Simulation summary

compound & symmetry & theory & remark & result \\
\hline
monoclinic Ag5Fe2F12 & C2/m & r²SCAN+U & - & mean electron mass 7.30 m_e \\
monoclinic Y6Pd2N & P2_1/c & r²SCAN & - & states at the Fermi level per eV per atom of its element (Y 4d) 1.12; states at the Fermi level per eV per atom of its element (Pd 4d) 0.16; states at the Fermi level per eV per atom of its element (N 2p) 0.076 \\
tetragonal Ti3InAl2 & P4/mmm & r²SCAN & - & colour CIELAB (L*) 75; colour CIELAB (a*) 0.00; colour CIELAB (b*) 1; colour CIELAB (C*) 1 \\
CaZr4N6 & Cmcm & r²SCAN shifted to the HSE06 gap & - & refractive index at long wavelengths 2.90; electronic permittivity 8.43; refractive index at 589 nm 3.26; birefringence at long wavelengths 0.233; birefringence at 589 nm 0.425; onset of direct absorption at 1 per μm 1.70 eV \\
cubic Hf3Pt3As4 & I-43d & r²SCAN & - & nearest neighbours (Pt–As) 2.55 Å; nearest neighbours (Hf–Pt) 2.76 Å \\
rhombohedral CaSc2Pd4Ga & R-3m & r²SCAN & - & interband ε2 (0.5 eV) 95; interband ε2 (0.75 eV) 53; interband ε2 (1 eV) 27; interband ε2 (1.25 eV) 12; interband ε2 (1.5 eV) 9.0; interband ε2 (2 eV) 7.7 \\
tetragonal LiNd5Se8 & I-4 & HSE & 4f levels left out & theoretical band gap 2.23 eV \\
orthorhombic Y4AuS2 & Cmcm & r²SCAN & - & colour CIELAB (L*) 68; colour CIELAB (a*) 2; colour CIELAB (b*) 5; colour CIELAB (C*) 5 \\
orthorhombic TaP3 & Imm2 & r²SCAN & - & interband ε2 (3 eV) 18; interband ε2 (5 eV) 19 \\
monoclinic NbV2Se4 & C2/m & r²SCAN & - & nearest neighbours (V–Se) 2.52 Å; nearest neighbours (Nb–Se) 2.61 Å \\
HfTaV2Ge2 & P4mm & r²SCAN & - & plasma frequency 3.30 eV; rms Fermi velocity 4.12 ×10⁵ m/s; resistivity times mean free path 20.0 ×10⁻¹⁶ Ω m²; lowest plasma frequency 2.66 eV; highest plasma frequency 3.58 eV; resistivity times mean free path along best axis 17.2 ×10⁻¹⁶ Ω m² \\
tetragonal CeAu4Cd2 & I4/mmm & r²SCAN & - & log moment slope with log volume 0.38; hydrostatic bulk modulus 103 GPa \\